DFT results

optB88-vdW//r2SCAN+rVV10 run on W(110) (clean surface), reaction MoCl5 → MoCl4* + Cl* at a full inhibitor layer of benzaldehyde (bound by benzaldehyde → C7H5O* + ½ H2; 2.0 per nm²), 1.48 nm² periodic slab model (remark: not checked against measurements; an unconfirmed saddle; other bonds change too; the inhibitors move aside, over an unknown barrier) finished: transition-state energy (relative to the separated reactants) = -0.47 eV, activation barrier (from the adsorbed state) = 1.44 eV, shift of the transition-state energy by the inhibitor (inhibited less uninhibited surface, each at its best site) = 5.52 eV
PBE0-D3(BJ) on r2SCAN+rVV10 geometries run on fluorinated silicate glass (SiOF) containing 7 at.% F (Si₃₆F₈O₆₈ cell), reaction Si-F + H2O → Si-OH + HF of one molecule with one Si-F bond, minimum over the sampled bonds of this type (remark: barely checked against measurements; the glass is a bond-switching model; probably about 0.2 eV too low, to judge by coupled cluster on molecules) finished: transition-state energy (relative to the free gas and the empty glass) = 0.78 eV
HSE06-D3(BJ)//r2SCAN+rVV10 run on amorphous Al₂O₃ film surface with an areal OH density of 7.2/nm², reaction OH* + BuCCH → C6H9* + H2O (BuCCH = 1-hexyne), 1.11 nm² periodic slab model (remark: r2SCAN+rVV10 missed its lab check on barriers; one patch of a glass that a learned potential made; the slab has a lower form) finished: transition-state energy (relative to the separated reactants) = 0.29 eV
r2SCAN+rVV10 run on amorphous SiO₂ film surface with an areal OH density of 4.1/nm², reaction O-[C3H9Si]* + Ta(NMe2)5 → O-Ta(NMe2)4* + [C3H9Si]NMe2 (Ta(NMe2)5 = pentakis(dimethylamido)tantalum) at a full inhibitor layer of (dimethylamino)trimethylsilane (bound by SiMe3(NMe2) + H* → SiC3H9* + C2H7N; 2.8 per nm²), 1.45 nm² periodic slab model (remark: not checked against measurements; from a constrained structure, not a true saddle; one patch of a glass that a learned potential made; the slab has a lower form) finished: transition-state energy (relative to the separated reactants) = 2.91 eV, activation barrier (from the adsorbed state) = 3.57 eV